First-principles data

[r2SCAN with the gap of HSE06, with independent particles] Pb5TeO8 (P21/c): film's extinction coefficient k at 532 nm = 0.00, film's refractive index n at 532 nm = 2.37
[r²SCAN] Aurivillius-phase Ta2Bi2CaO9 (Cmc21): magnetic moment = 0.00 μB/atom
[r2SCAN+U with the gap of HSE06, with independent particles] V2NiO6 (P-1): film's extinction coefficient k at 248 nm = 1.36, film's refractive index n at 248 nm = 2.80
[r²SCAN] Y11Mg9Ni4 (Cmmm) (remark: the magnetic order is undecided): largest atomic moment = 0.17 μB, magnetisation = 0.02 T, size of the spin polarisation at Fermi level = 2 %, lead of parallel spins over the best other order = 0.0 meV per magnetic atom
[HSE06] Sr8Sb4OF2 (I4/mmm): birefringence at 193 nm on HSE06's bands = 0.491, refractive index at 193 nm on HSE06's bands = 1.34
[r²SCAN] GaAu3Ba4 (Pmm2): magnetic moment = 0.00 μB/atom
[r²SCAN] PdTb2Sb4 (P-4m2): volume = 26.1 Å³/atom
[r²SCAN] YBC (C2/m): magnetic moment = 0.00 μB/atom